{"compound": "C₂H₆MnO₆P₂", "space_group": "P1̄", "method": "r²SCAN+rVV10", "electron mass (at 4° from [1−10]) [m_e]": 3.6}
{"compound": "Na₈Bi₂Se", "space_group": "Immm", "method": "r²SCAN+rVV10", "electron mass (along a) [m_e]": 0.076, "electron mass (along b) [m_e]": 0.078, "electron mass (along c) [m_e]": 0.12}
{"compound": "Na₂AmAtO₆", "space_group": "R3̄", "method": "DFT-r2SCAN", "electron mass (in the ab plane) [m_e]": 1.7, "electron mass (along c) [m_e]": 2.2}
{"compound": "CsRbK2Sb2O5", "space_group": "Cm", "method": "DFT-r2SCAN", "electron mass (along b) [m_e]": 1.4, "electron mass (at 4° from the normal to the ab plane) [m_e]": 2.0, "electron mass (at 4° from a) [m_e]": 2.3}
{"compound": "ordered ZrBr₁.₅Cl₁.₅", "space_group": "P6̄2m", "method": "r²SCAN+rVV10", "electron mass (in the ab plane) [m_e]": 1.8, "electron mass (along c) [m_e]": 4.4}
{"compound": "Ce₂NiF₁₀·8H₂O", "space_group": "P2₁/c", "method": "r²SCAN+U+rVV10", "electron mass (along b) [m_e]": 37}
{"compound": "CaAgSeI", "space_group": "R3̄m", "method": "r²SCAN+rVV10", "electron mass (in the ab plane) [m_e]": 0.37, "electron mass (along c) [m_e]": 0.44}
{"compound": "Ca₄MnO₅", "space_group": "I4/m", "method": "r²SCAN+U", "electron mass (in the ab plane) [m_e]": 0.73, "electron mass (along c) [m_e]": 0.78}
{"compound": "Tl₂HfI₂Br₄", "space_group": "C2/m", "method": "r²SCAN+rVV10", "electron mass (at 6° from the normal to the bc plane) [m_e]": 1.0, "electron mass (along b) [m_e]": 2.2, "electron mass (at 6° from c) [m_e]": 2.5}
{"compound": "AgHf(BO₃)₂", "space_group": "C2/c", "method": "DFT-r2SCAN", "electron mass (at 3° from [101]) [m_e]": 2.9, "electron mass (at 10° from [10−1]) [m_e]": 6.3}
{"compound": "TlAuSe", "space_group": "Pmma", "method": "r²SCAN+rVV10", "electron mass (along a) [m_e]": 0.10, "electron mass (along b) [m_e]": 0.15, "electron mass (along c) [m_e]": 0.28}
{"compound": "Pb2(CN2)Cl2", "space_group": "C2/m", "method": "DFT-r2SCAN", "electron mass (along b) [m_e]": 0.48, "electron mass (at 5° from [101]) [m_e]": 0.53, "electron mass (at 9° from [10−1]) [m_e]": 2.1}
{"compound": "Li₃Cd₂AuO₆", "space_group": "C2/m", "method": "DFT-r2SCAN", "electron mass (at 8° from [101]) [m_e]": 0.60, "electron mass (along b) [m_e]": 1.2, "electron mass (at 5° from [10−1]) [m_e]": 3.9}
{"compound": "K4ReO5", "space_group": "I4", "method": "DFT-r2SCAN", "electron mass (in the ab plane) [m_e]": 5.1, "electron mass (along c) [m_e]": 24}
{"compound": "Sr₂NiPdO₅", "space_group": "Cmc2₁", "method": "r²SCAN+U", "electron mass (along a) [m_e]": 0.76, "electron mass (along c) [m_e]": 1.3, "electron mass (along b) [m_e]": 25}
{"compound": "RbSH", "space_group": "R3m", "method": "r²SCAN+rVV10", "electron mass (in the ab plane) [m_e]": 0.38, "electron mass (along c) [m_e]": 0.40}
{"compound": "K₂TbErTe₄", "space_group": "P2/m", "method": "r²SCAN+rVV10", "electron mass (along b) [m_e]": 0.42, "electron mass (at 3° from a) [m_e]": 0.43, "electron mass (at 3° from the normal to the ab plane) [m_e]": 0.76}
{"compound": "(NH₄)₂Mg₃(SO₄)₃(OH)₂·2H₂O", "space_group": "Cmc2₁", "method": "r²SCAN+rVV10", "electron mass (along b) [m_e]": 0.51, "electron mass (along c) [m_e]": 0.51, "electron mass (along a) [m_e]": 0.52}
{"compound": "KPdH₂Cl₈", "space_group": "P1̄", "method": "r²SCAN+rVV10", "electron mass (along a) [m_e]": 2.4, "electron mass (at 8° from the normal to the ac plane) [m_e]": 20}
{"compound": "TlAg₂(CO₃)₂", "space_group": "P1̄", "method": "DFT-r2SCAN", "electron mass (along a) [m_e]": 1.1, "electron mass (at 5° from [01−1]) [m_e]": 25}
{"compound": "C₁₄H₁₅ClN₂O", "space_group": "P1̄", "method": "r²SCAN+rVV10", "electron mass (at 9° from b) [m_e]": 6.8, "electron mass (at 3° from [10−1]) [m_e]": 25, "electron mass (at 28° from [101]) [m_e]": 37}
{"compound": "CdIn₂Se₄", "space_group": "P4̄2m", "method": "r²SCAN+rVV10", "electron mass (in the ab plane) [m_e]": 0.17, "electron mass (along c) [m_e]": 0.15, "measured": "electron mass 0.15 m_e (α, 300 K, thermoelectric power)"}
{"compound": "Ac₂IF₅", "space_group": "Immm", "method": "DFT-r2SCAN", "electron mass (along c) [m_e]": 0.34, "electron mass (along a) [m_e]": 0.40, "electron mass (along b) [m_e]": 0.46}
{"compound": "Nd₂WO₆", "space_group": "C2/c", "method": "DFT-r2SCAN", "electron mass (at 19° from c) [m_e]": 1.9, "electron mass (at 19° from the normal to the bc plane) [m_e]": 5.0, "electron mass (along b) [m_e]": 9.6}